First-principles data

Task: estimate the transition-state theory on rev-vdW-DF2//r2SCAN+rVV10 result for the reaction MoF6 → MoF5* + F* on amorphous TiO2 with 4.1 OH per 100 Å² of surface (surface cell area 1.46 nm², p = 10 Pa) (remark: this method missed its lab check on sticking probabilities; a lower path may exist; one patch of a glass that a learned potential made; the product can fall back, so it assumes a further step that takes 1 s).
Answer: base-10 logarithm of the per-site net rate in s⁻¹ at 150 °C, assuming no competing reactions -1.4, base-10 logarithm of the per-site net rate in s⁻¹ at 250 °C, assuming no competing reactions -3.5, base-10 logarithm of the per-site net rate in s⁻¹ at 350 °C, assuming no competing reactions -4.9 and base-10 logarithm of the per-site net rate in s⁻¹ at 450 °C, assuming no competing reactions -5.9